organosilicate glass (SiCOH) with CH2 as a quarter of its bridges (modelled as Si32C16O48H32), reaction Si-O + HF → Si-F + H-O of one molecule with one Si-O bond, at one 1.63 Å bond picked for a low transition state, with the attacked Si bonded to 3 O and 1 C, and the leaving O to 2 Si at an angle of 138° to the bond / rev-vdW-DF2 on r2SCAN+rVV10 geometries (remark: not checked against measurements; the glass is a bond-switching model) / insertion energy of the intact molecule from the gas phase to a site beside the bond in the empty glass -0.47 eV
amorphous SiBCN containing 8 atomic percent hydrogen (modeled as Si₂₈B₂₄N₅₄C₈H₁₀), reaction Si-N + NH3 → Si-NH2 + H-N of one molecule with one Si-N bond, one representative 1.67 Å bond, attacked Si coordinated by 3 N and 1 C, leaving N by 3 Si at 124° and 140° to that bond / r2SCAN on r2SCAN+rVV10 geometries (remark: not checked against measurements; the glass is a bond-switching model; this glass's gap and easiest reactions may be those of defects) / insertion energy of the intact molecule from the gas phase to a site beside the bond in the empty glass 2.99 eV
hydrogenated amorphous silicon carbonitride (SiCN:H) with 39% H (modelled as Si36N22C28H54), reaction Si-C + H2O → Si-OH + H-C of one molecule with one Si-C bond, at one 1.9 Å bond picked as typical, with the attacked Si bonded to 1 N and 3 C, and the leaving C to 1 H and 3 Si at angles of 104°, 110° and 121° to the bond / r2SCAN on r2SCAN+rVV10 geometries (remark: not checked against measurements; the glass is a bond-switching model) / insertion energy of the intact molecule from the gas phase to a site beside the bond in the empty glass 0.21 eV
hydrogenated amorphous carbon (a-C:H) with 36% H (modelled as C96H54), reaction C=C + HF → C(F)-CH of one molecule with one C=C bond, at one 1.34 Å bond picked as typical, with the attacked C bonded to 3 C, and the double bond's other C to 1 H and 2 C at angles of 118° and 118° to the bond / r2SCAN on r2SCAN+rVV10 geometries (remark: not checked against measurements; the glass is a bond-switching model) / insertion energy of the intact molecule from the gas phase to a site beside the bond in the empty glass 1.17 eV
organosilicate glass (SiCOH) with CH3/Si = 2/3 (Si₂₇C₁₈O₄₅H₅₄ model), reaction Si-CH3 + HF → Si-F + CH4 of one molecule with one Si-CH3 bond, for one 1.83 Å Si–C bond selected for low transition-state energy, attacked Si coordinated by 3 O and 1 C, leaving C by 3 H and 1 Si, at 109°, 110° and 113° to the breaking bond / rev-vdW-DF2 on r2SCAN+rVV10 geometries (remark: not checked against measurements; the glass is a bond-switching model) / insertion energy of the intact molecule from the gas phase to a site beside the bond in the empty glass -0.33 eV
BPSG (Si₂₈B₆P₄O₇₅ model, Si:B:P = 14:3:2), reaction Si-O + NH3 → Si-NH2 + H-O of one molecule with one Si-O bond, one representative site, d(Si–O) = 1.64 Å, ∠Si–O–Si = 128°, attacked Si bound to 4 O, leaving O to 2 Si / r2SCAN on r2SCAN+rVV10 geometries (remark: not checked against measurements; the glass is a bond-switching model; other bonds change too) / insertion energy of the intact molecule from the gas phase to a site beside the bond in the empty glass -0.72 eV
amorphous Al2SiO5, reaction Si-O + H2O → Si-OH + H-O of one molecule with one Si-O bond, at one 1.61 Å bond picked for a low product, with the attacked Si bonded to 4 O, and the leaving O to 1 Si and 1 Al at an angle of 113° to the bond / PBE0-D3(BJ) on r2SCAN+rVV10 geometries (remark: not checked against measurements; a learned potential made the glass; other bonds change too; the search is unsure in glasses with a metal) / insertion energy of the intact molecule from the gas phase to a site beside the bond in the empty glass -1.63 eV
a-TiO₂, reaction Ti-O + H2 → Ti-H + H-O of one molecule with one Ti-O bond, one site picked for a low-lying product, d(Ti–O) = 1.82 Å, ∠Ti–O–Ti = 146°, attacked Ti bound to 5 O, leaving O to 2 Ti / r2SCAN+rVV10 (remark: not checked against measurements; a learned potential made the glass; other bonds change too; the search is unsure in glasses with a metal) / insertion energy of the intact molecule from the gas phase to a site beside the bond in the empty glass 0.69 eV